DFT results

According to r2SCAN+rVV10, MoCl5 on NH2/H-terminated Si(100)-(2×1), one of each per dimer, with the NH2 groups all on one side of the dimer row (coverage 0.85 × 10¹⁴ cm⁻², molecular state) (remark: not checked against measurements; partly dissociated, with a bond stretched by over 18%; a bond of the surface opens) has an adsorption energy (negative if bound) of -1.80 eV.
According to transition-state theory on optB88-vdW//r2SCAN+rVV10, the reaction [C2H5O]* + MoF6 → F* + [C2H5O]MoF5 at a full inhibitor layer of ethanol (bound by EtOH + OH* → C2H5O* + H2O; 5.4 per nm²) on a-Al2O3 with an OH site density of 7.2 sites/nm² (at a gas pressure of 10 Pa, in a 1.11 nm² simulation cell) (remark: not checked against measurements; a higher saddle may lie on the way; from a constrained structure, not a true saddle; one patch of a glass that a learned potential made; the slab has a lower form; with estimated vibrations) has a log10 of the net rate per site in s⁻¹, ignoring competing reactions (250 °C) of 2.5, a log10 of the net rate per site in s⁻¹, ignoring competing reactions (400 °C) of 1.7 and a log10 of the net rate per site in s⁻¹, ignoring competing reactions (550 °C) of 1.2.
According to PBEsol + Landauer transport, the stack of fcc copper (111) topped by C40-phase TaSi2 (0001) (bottom-to-top order, 13:4 surface-cell match, maximum strain 2.4%, 14° twist between close-packed rows of successive crystals) (remark: the same calculation in r2SCAN missed its lab check on sharp joins of pure metals; an idealized interface) has a specific resistance of 3.18 fΩ m², a mean electron reflection probability (incident from the lower Cu) of 81.8 %, a mean electron reflection probability (incident from the upper TaSi2) of 47.0 % and a Landauer conductance per area of 0.2023 ×10¹⁵ S/m².
At the r²SCAN level, an unsupported 0.64-nm-thick nanosheet with (001) faces, made of orthorhombic Si2Ti (Fddd) (slab of 3 atomic planes plus an ordered array of 5.1 chlorine adatoms per nm² on the upper face, indexed with a shortest and c longest) shows a density of states at the Fermi level (per atom of the conductor) of 0.720 states/(eV atom).
According to r2SCAN molecular dynamics, one impact of a neutral 14.3 eV Xe atom on Pt(111) without adsorbates (polar angle of incidence 45°, impact parameters of 1.30 Å and 0.93 Å with respect to two first-layer Pt atoms, surface temperature 0 K, depth counted downward from the top host atom) (remark: one trajectory, not a mean) has a kinetic energy of the slab (at 1.3 fs) of 0.00 eV, a kinetic energy of the slab (at 16.5 fs) of 0.00 eV, a kinetic energy of the slab (at 30.6 fs) of 0.00 eV, a kinetic energy of the slab (at 44.8 fs) of 0.00 eV, a kinetic energy of the slab (at 59 fs) of 0.01 eV and a kinetic energy of the slab (at 73.6 fs) of 0.05 eV.
At the LAK on r2SCAN geometries level, bulk SnO2 (P42/mnm) in which F substitutes for 2.08 mol% of the O (dopant density 1.1×10²¹ cm⁻³) (regularly spaced neutral dopants, constrained to the pristine r2SCAN cell, no SO coupling) (remark: not checked against measurements) shows a shift of the valence band edge on doping (aligned at the host's cores) of -0.045 eV, a spectral weight kept by the valence band edge of 97 %, a share of the valence band edge on F of 0.1 %, a shift of the conduction band edge on doping (aligned at the host's cores) of -0.107 eV, a spectral weight kept by the conduction band edge of 99 % and a share of the conduction band edge on F of 0.4 %.
According to RPBE//rev-vdW-DF2, the reaction Me-amd* + HCOOH* → HMe-amd* + HCOO* on Ir(111) (HMe-amd: N,N'-dimethylacetamidine, Me-amd: N,N'-dimethylacetamidinate) (remark: not checked against measurements) has a reaction energy (each species adsorbed separately) of 0.02 eV.
At the transition-state theory on optB88-vdW//r2SCAN+rVV10 (no better than guessing on published processes) level, the initial uptake of tetraisopropoxohafnium with no inhibitor on model native CuO_x surface (Cu2O(100), 5.6 bridge-bonded OH per nm²) relative to an amorphous SiO2 surface (4.1 OH per nm²) (precursor partial pressure 10 Pa) (remark: r2SCAN+rVV10 missed its lab check on sticking probabilities; first steps on ideal surfaces, not a film's selectivity; one patch of a glass that a learned potential made; the slab has a lower form; this approach missed its lab check on selectivity) shows a log10 of the uptake rate on oxidised Cu over that on SiO2 (150 °C) of 0.0, a log10 of the uptake rate on oxidised Cu over that on SiO2 (250 °C) of 0.0 and a log10 of the uptake rate on oxidised Cu over that on SiO2 (350 °C) of 0.0.
According to LAK on r2SCAN geometries, an O atom (of a hydroxyl; neighbours Ga at 1.90 Å (which has 4 O), Ga at 1.93 Å (5 O); H at 0.997 Å; 1.0 Å from the defect) at an O vacancy holding two H (charge +2; as one H on metal and a hydroxyl; the missing O was bonded to 1 In and 3 Ga; nearest metals Ga at 1.9 Å, Ga at 2.2 Å, Ga at 2.3 Å, In at 2.5 Å and Ga at 3.6 Å) in amorphous In-Ga oxide (In:Ga = 1:5) (remark: such values missed their lab check; a learned potential made the glass) has a quadrupole coupling C_Q of ¹⁷O of 6.79 MHz and a field-gradient asymmetry η of 0.55.
According to rev-vdW-DF2, the reaction ScCp2* + H* → Sc(Cp)* + CpH* on Al/Sc-terminated Al3Sc(111) (remark: this method missed its lab check; only an estimate, as no saddle converged) has an activation barrier from the separately adsorbed reactants of 1.31 eV.
According to transition-state theory on rev-vdW-DF2//r2SCAN+rVV10, H2 adsorbed on a-TiO2 (4.1 OH nm⁻²) with adsorbed Mo(CO)5 formed from Mo(CO)6 by release of CO (A = 1.46 nm² per cell) (remark: not checked against measurements; one patch of a glass that a learned potential made) has a log10 of the rate constant of molecular desorption in s⁻¹ (150 °C) of 12.7, a log10 of the rate constant of molecular desorption in s⁻¹ (250 °C) of 12.7, a log10 of the rate constant of molecular desorption in s⁻¹ (350 °C) of 12.6 and a log10 of the rate constant of molecular desorption in s⁻¹ (450 °C) of 12.6.
According to a collision-limit estimate on r2SCAN-D4//PBE0-D3(BJ), the gas-phase reaction HfCl3(NEt2) → HfCl2(NEt2) + Cl (remark: not checked against measurements) has a log10 of an upper bound on the high-pressure rate constant in s⁻¹ (200 °C) of -39.4, a log10 of an upper bound on the high-pressure rate constant in s⁻¹ (300 °C) of -29.5 and a log10 of an upper bound on the high-pressure rate constant in s⁻¹ (400 °C) of -22.6.
According to RPBE ΔSCF on r2SCAN+rVV10 geometries, a C atom (in C2H5; bonded to 2 H and C, and to 3 W of the surface) of reacted GaEt3 (split into C4H10Ga (on W) and C2H5 (on W)) on uncovered (110) face of tungsten (adsorbed at a surface density of 0.88 × 10¹⁴ per cm²) (remark: not checked against measurements; other products may be lower) has a core-level C 1s binding-energy shift (relative to C bonded to 2 H, C and Ga in gaseous GaEt3, after adding the adsorbate-free surface's work function) of 0.26 eV.
According to r²SCAN, the recoil ejection of S from the surface of monolayer of MoS2, with one top S in 16 missing (primary knock-on atom S in the topmost position, 3 S–Mo bonds to the slab, directed along the normal toward vacuum, 1.40 nm² cell, 0 K) (remark: on a coarse k-mesh that may miss the band edges) has a calculated band gap of the slab (before the kick) of 1.20 eV.
At the rev-vdW-DF2//r2SCAN+rVV10 level, H2O on C-type (bixbyite) Y2O3(111) after fluorination to 9.3 F per square nanometre (coverage 0.52 × 10¹⁴ cm⁻², molecular state) (remark: not checked against measurements; one of several forms of this termination) shows an adsorption energy (negative if bound) of -0.77 eV.
According to HSE06 ΔSCF, a C atom (bonded to 1 C at 1.65 Å and 3 Si at 1.89 to 1.94 Å; 1.1 Å from the defect's centre; 1.3 Å into the 4H-SiC from the interface at the Si face (0001) of 4H-SiC) at a regular C-C bond with added H (charge +1; 0.2 Å into the 4H-SiC from the interface at the Si face (0001) of 4H-SiC) in a stack of model 4 of a 4H-SiC slab with SiO2-covered polar surfaces (remark: atoms' shifts narrowly missed their lab check; one small model of the interface; the passivant doesn't stay bonded at the defect) has a core-level C 1s binding-energy shift (relative to the same atom without the defect) of 0.65 eV.